* CaMg2Cu2 in P-1, No. 2: PBEsol atomic volume 20.8 Å^3/atom
* AtBr3 in Cmc2_1, No. 36: HSE06+D3(BJ) (remark: doubtful: it relaxed to a cell whose proportions differ from the given one's by over 8%) atomic volume 34.9 Å^3/atom
* Ti2ZnAl in P4/mmm, No. 123: r2SCAN atomic volume 15.6 Å^3/atom
* Cu4Zn2Ge2S4TeSe3 in P1: r2SCAN atomic volume 20.7 Å^3/atom
* Sc2CoGa in Fm-3m, No. 225: MACE-MPA-0 (machine-learned potential) (remark: not the ground state) atomic volume 16.9 Å^3/atom
* SrPt2Si in P6_222, No. 180: r2SCAN atomic volume 20.3 Å^3/atom
* LaInPo2 in Amm2, No. 38: PBEsol atomic volume 32.1 Å^3/atom
* TaNb5Ru6 in Immm, No. 71: r2SCAN atomic volume 15.8 Å^3/atom
* Ag5Au3Al6 in Amm2, No. 38: SevenNet-0 (machine-learned potential) atomic volume 16.9 Å^3/atom
* Ra2ScSbO6 in Fm-3m, No. 225: revTPSS atomic volume 14.5 Å^3/atom
* Ag3Pd3InSb in Imm2, No. 44: HSE06 atomic volume 17.7 Å^3/atom
* Ba2Pb2HfZr3O12 in P-4m2, No. 115: SevenNet-l3i5 (machine-learned potential) atomic volume 15.0 Å^3/atom